First-principles data

## Ni6Au2NS [R-3m]
r2SCAN results
calculated fundamental gap including spin–orbit effects: 0.00 eV

## Pr<sub>9</sub>Sb<sub>5</sub>O<sub>5</sub> [P4/n, No. 85]
r2SCAN+rVV10 results
remark: 4f levels left out
calculated fundamental gap including spin–orbit effects: 0.00 eV